Calculations on AsBa₂BiCu₂ (P3̄m1) (2:2 superlattice) with vdW-DF2 yield a density of states within about 0.4 eV of the Fermi level of 0.220 states/eV per atom. With r2SCAN, we obtain for CuNbNi (Imma) (1:1 superlattice) a volume of 13.1 Å³/atom. Calculations on FeRuNi2Au4 (P4mm) (1 + 1 superlattice) with PBEsol yield a density of 15.49 g/cm³, a mean distance to the nearest neighbour of 2.580 Å, a lattice constant a of 2.741 Å, a lattice constant c of 15.16 Å, a mean distance from Fe to its 12 nearest neighbours of 2.626 Å and a mean distance from Ru to its 12 nearest neighbours of 2.685 Å. With PBEsol, we obtain for Al₂Mg₂Zn (P2/m) a volume of 18.2 Å³/atom. With PET-OMAD-S (machine-learned potential), we obtain for ordered CuCNSe₀.₅S₀.₅ (Pc) (2:2 superlattice) a volume of 17.8 Å³/atom. With HSE06, we obtain for Ir₃Ru₃V₂ (R3̄m) (2:2 superlattice) a formation energy of -0.37 eV/atom. With PBEsol, we obtain for N₂TaVZr₂ (P4mm) a formation energy of -1.33 eV/atom. With PBEsol, we obtain for AlCaPdSi (R3m) a formation energy of -0.60 eV/atom. With PBEsol, we obtain for CuNiSiSr (P6₃mc) a density of states within about 0.4 eV of the Fermi level of 0.472 states/eV per atom. With HSE12s, we obtain for AuCaCuSn₂ (P2/m) (1:1 superlattice) a volume of 23.2 Å³/atom. With PET-OMat-S (machine-learned potential), we obtain for C₂InMnMo₃Sn (P3m1) (2:2 superlattice) a formation energy of -0.02 eV/atom. Calculations on BaBiPt₂Sb (P2₁/m) with PET-MAD-S 1.6 (machine-learned potential) yield a volume of 25.3 Å³/atom.